{"compound": "P63/mmc Ti(10-10) on P63/mmc Ti2InN(10-10)", "method": "r2SCAN+rVV10", "work of interfacial separation [J/m²]": 3.06, "shortest distance across the interface [Å]": 2.20, "ΔΦ (film relative to the substrate) [eV]": 0.102}